Computed values

Compound	System	Theory	Remark	Result
amorphous HfO2 with 6.7 OH/nm²	reaction O-H* + Hf(OtBu)4 → O-Hf(OtBu)3* + tBuOH (Hf(OtBu)4 = tetrakis(tert-butoxo)hafnium) at a full inhibitor layer of trimethoxy(propyl)silane (bound by Si(nPr)(OMe)3 + H* → SiC5H13O2* + CH4O; 2.5 per nm²), 1.19 nm² cell	ωB97M-V//r2SCAN+rVV10	not checked against measurements; from a constrained structure, not a true saddle; one patch of a glass that a learned potential made	TS energy relative to separated reactants 3.17 eV; inhibitor-induced shift in transition-state energy (inhibited minus uninhibited surface, each at its best site) 5.29 eV
amorphous Al2O3 with 7.2 OH/nm²	reaction [C2H3O2]* + AlMe2(OiPr) → Me* + [C2H3O2]AlMe(OiPr)* (AlMe2(OiPr) = isopropoxodimethylaluminium) at a full inhibitor layer of acetic acid (bound by AcOH + OH* → C2H3O2* + H2O; 5.4 per nm²), less one molecule per cell,, 1.11 nm² cell	optB88-vdW//r2SCAN+rVV10	not checked against measurements; an unconfirmed saddle; one patch of a glass that a learned potential made; the reference layer relaxed to a lower form; the slab has a lower form	TS energy relative to separated reactants 0.24 eV; energy barrier with respect to the adsorbed state 1.93 eV